Computed values

crystal & symmetry & system & method & remark & result \\
\hline
Sc$_3$Se & #63 & - & r²SCAN & - & lattice constant a 3.613 Å; lattice constant b 11.02 Å; lattice constant c 8.556 Å; density 4.168 g/cm³; mean distance to the nearest neighbour 2.771 Å; shortest distance between two atoms 2.757 Å \\
BaAuSbTe3 & P21/m & (010) surface, 11.1 Å film & vdW-DF2 & doubtful: it includes the strain energy of another functional's geometry & surface energy 0.33 J/m2 \\
Cs2Al2P2S & C2/m & (010) surface, 5.9 Å film & r²SCAN & - & surface energy 0.49 J/m2 \\
MgGa$_5$ & #155 & neutral missing Mg atom ($\mathrm{v_{Mg}}$), 24-atom cell, Ga-rich & PET-MAD-S 1.6 (machine-learned potential) & - & formation energy 0.83 eV \\
lead iron tantalate (100) surface & #87 & 8.4 Å film & PBEsol & not the ground state & surface energy 0.98 J/m2 \\
TiV$_2$ & - & (10$\bar{1}$0)-oriented film, about 13 Å thick, with Zn for the outermost V & HSE06 & - & density of states within about 0.2 eV of the Fermi level 0.896 states/eV per atom \\
VGa$_2$O$_4$ & #74 & Nb incorporated on the vanadium sublattice ($\mathrm{Nb_{V}}$), 1 in 4 & r²SCAN & - & lattice constant a 5.718 Å; lattice constant b 6.100 Å; lattice constant c 8.521 Å; mean distance from the doped site to its 6 nearest neighbours 2.168 Å; change in volume per atom 1.954 % \\
TiNbCo$_4$Ag$_2$ & #115 & neutral missing Ti atom ($\mathrm{v_{Ti}}$), 32-atom cell & PBEsol & - & density of states within about 0.4 eV of the Fermi level 0.853 states/eV per atom; spin polarisation near the Fermi level -55.78 %; net spin moment of the cell 6.166 μB; largest spin moment on one atom 0.695 μB \\
ScAu$_8$Ga$_2$ (001) surface & #12 & 6.5 Å film & PBEsol & - & density of states within about 0.2 eV of the Fermi level 0.382 states/eV per atom \\
PdSn & - & (110)-oriented film, about 10 Å thick, with Pb for the outermost Sn & PBEsol & - & work function 4.25 eV \\
Ga$_3$AlSiO$_8$ & #8 & N incorporated on the O sublattice ($\mathrm{N_{O}}$) (site 6 of 8), 1 in 16 & DD-RSH-CAM & - & computed widest gap near the Fermi level 4.826 eV; computed gap between filled and empty levels 4.826 eV; net spin moment of the cell 1 μB; largest spin moment on one atom 0.673 μB \\
YPdAl (001) surface & #62 & 15.3 Å film & HSE03 & - & computed band gap 0.00 eV \\